DFT results

HSE06 run on AlZn2Hf5 (I4/mmm) finished: elastic tensor component C33 = 131.8 GPa, elastic tensor component C44 = 80.57 GPa, ν_VRH = 0.291, polycrystalline longitudinal sound velocity = 3.944 km/s, transverse elastic wave velocity in the polycrystal = 2.140 km/s, elastic Debye temperature θD = 264.5 K
HSE06 run on Mg2HgCdTe4 (P3m1) finished: elastic tensor component C33 = 65.41 GPa, elastic tensor component C44 = 11.80 GPa, ν_VRH = 0.339, polycrystalline longitudinal sound velocity = 3.306 km/s, transverse elastic wave velocity in the polycrystal = 1.634 km/s, elastic Debye temperature θD = 167.7 K
HSE06 run on GaYCl6 (R-3) finished: elastic tensor component C33 = 61.07 GPa, elastic tensor component C44 = 28.05 GPa, ν_VRH = 0.190, polycrystalline longitudinal sound velocity = 3.994 km/s, transverse elastic wave velocity in the polycrystal = 2.472 km/s, elastic Debye temperature θD = 277.8 K
PBEsol+U run on NiCaF6 (R-3) finished: elastic tensor component C33 = 81.88 GPa, elastic tensor component C44 = 34.04 GPa, ν_VRH = 0.328, polycrystalline longitudinal sound velocity = 4.745 km/s, transverse elastic wave velocity in the polycrystal = 2.399 km/s, elastic Debye temperature θD = 348.9 K
HSE03 run on In6CoLa (P4/mmm) finished: elastic tensor component C33 = 91.64 GPa, elastic tensor component C44 = 27.11 GPa, ν_VRH = 0.310, polycrystalline longitudinal sound velocity = 3.666 km/s, transverse elastic wave velocity in the polycrystal = 1.922 km/s, elastic Debye temperature θD = 221.2 K
PBEsol run on Ni3YB2 (P6/mmm), using the YRh3B2 cell parameters finished: elastic tensor component C33 = 143.0 GPa, elastic tensor component C44 = 72.99 GPa, largest atomic spin magnetic moment = 0.000 μ_B, ν_VRH = 0.251, polycrystalline longitudinal sound velocity = 5.048 km/s, transverse elastic wave velocity in the polycrystal = 2.910 km/s
PBEsol run on BiRbSTe (R3m) finished: elastic tensor component C33 = 53.12 GPa, elastic tensor component C44 = 20.47 GPa, ν_VRH = 0.269, polycrystalline longitudinal sound velocity = 3.145 km/s, transverse elastic wave velocity in the polycrystal = 1.768 km/s, elastic Debye temperature θD = 183.3 K
rVV10 run on WTaS3Se (P3m1) finished: elastic tensor component C33 = 60.18 GPa, elastic tensor component C44 = 9.67 GPa, ν_VRH = 0.270